Computed values

[PBEsol] MnPtAgPb (P-43m): net magnetic moment μ = 1.1 μB per atom